formula; system; functional; remark; energy of the transition state less that on the clean surface, both relative to the gas [eV]
CH3CH2I(ads) → CH3CHI(ads) + H(ads) on Ru(0001) at a C2H5 precoverage of 4.9 nm⁻²; supercell area of 1.02 nm²; optB88-vdW//rev-vdW-DF2; "the same calculation in rev-vdW-DF2 missed its lab check on clean surfaces' barriers; the layer has a lower arrangement that the search missed; the barrier may be too high, as the path starts above the reactants' lowest state; the layer rearranges into a higher form than its reference, and a lower one may exist; the search may have missed a lower arrangement of the layer; a reactant or product has no intact minimum; the clean surface's value is doubtful"; 1.74
reaction Rh(C2H4)2(acac)* → Rh(C2H4)2* + acac* on Rh(211) precovered with 7.9 O per nm²; 1.78 nm² cell, acac: acetylacetonate; r2SCAN+rVV10//rev-vdW-DF2; "the same calculation in rev-vdW-DF2 missed its lab check on clean surfaces' barriers; the barrier may be too high, as the path starts above the reactants' lowest state; the saddle has no imaginary mode on a rigid slab; the layer rearranges into a higher form than its reference, and a lower one may exist; DFT didn't follow the whole path; the slab's lower magnetic state isn't used; it binds differently on the clean surface"; 2.18